Simulation summary

r2SCAN+rVV10 predicts that a single P adatom on bare InAs(110) (remark: not checked against measurements; one such structure, met by chance) has an adsorption energy from the free atom, once it has entered or rearranged the surface of -2.303 eV.
DFT-PBEsol gives an isolated Mo adatom at the A-type step (square microfacet) of Ti(0001) (remark: the same calculation in r2SCAN+rVV10 missed its lab check on metal adatoms; one such structure, met by chance) an adsorption energy from the free atom, once it has entered or rearranged the surface of -6.494 eV.
r2SCAN+rVV10 predicts that a single Pb adatom on Si(100)-(2×1), with one Cl on each dimer atom (remark: this method missed its lab check on metal adatoms; one such structure, met by chance) has an adsorption energy from the free atom, once it has entered or rearranged the surface of -2.258 eV.